[RPBE] S solute at the (11-21)[1-100] STGB in hcp Ru, 1.19 solute atoms per nm² (remark: the same calculation in r2SCAN missed its lab check): segregation energy from its most stable site in bulk Ru (negative if bound) (most stable site) = -1.26 eV